When a Ga atom (bonded to 4 O; 3.80 Å from the defect) at an O vacancy (charge +2; the missing O was bonded to 2 Ga and 1 Zn; nearest metals Ga at 1.6 Å, Zn at 1.9 Å, Zn at 2.5 Å, Ga at 2.8 Å and Zn at 3.1 Å) in glassy InGaZnO4 is calculated with r2SCAN (remark: such values missed their lab check; a learned potential made the glass; includes a lasting rearrangement of the glass), the ⁷¹Ga quadrupole coupling C_Q (eQV_zz/h) is 14.6 MHz and the η (EFG) is 0.51.
We ran HSE06 on r²SCAN geometries on a Ga atom (bonded to 5 O at 1.88 to 2.04 Å) in glassy Ga2O3 (defect-free, melt-quenched sample 1) (remark: such values missed their lab check; a learned potential made the glass; the sign means little, as η is near 1) and found that its ⁷¹Ga quadrupole coupling C_Q (eQV_zz/h) is -4.8 MHz.